HSE06 on r2SCAN geometries predicts that a Ga atom (bonded to 6 O; 2.75 Å from the defect) at interstitial H (charge -1; as H on metal; nearest metals In at 1.8 Å, In at 1.8 Å, Ga at 2.7 Å, Ga at 3.1 Å and In at 3.2 Å) in amorphous InGaZnO₄ (remark: such values missed their lab check; a learned potential made the glass; usually not the lowest form at this charge) has a quadrupole coupling C_Q of ⁷¹Ga of 13.0 MHz.